Calculated properties

Compound & Symmetry & System & Method & Elastic constant C$_{33}$ [GPa] & Elastic constant C$_{44}$ [GPa] & Voigt-Reuss-Hill Poisson ratio ν$_{VRH}$ & Polycrystalline P-wave velocity [km/s] & Shear sound speed (polycrystalline) [km/s] & Debye temperature Θ$_{D}$ from the average sound velocity [K] \\
\hline
BaAuZn$_{2}$Pb & I4mm & on the lattice of BaAuZn2Ge & r2SCAN & 129.5 & 27.96 & 0.367 & 3.682 & 1.689 & 202.2 \\